Sc migration in bulk fcc Rh / RPBE (remark: the same calculation in r2SCAN missed its lab check) / diffusion barrier of the Sc_RhV_Rh pair 1.66 eV